Calculated properties

U3Ir4Ge4 (Immm)
functional: PBEsol
formation energy: -0.42 eV per atom